Calculations on CdHgI4 (P-4m2) with PBE+D3(BJ) yield a lattice constant a of 4.401 Å, a lattice constant c of 12.47 Å, a density of 5.641 g/cm³, a mean distance to the nearest neighbour of 2.826 Å, a shortest distance from Hg to its first shell of neighbours of 2.836 Å and a longest distance from Hg to its first shell of neighbours of 2.836 Å.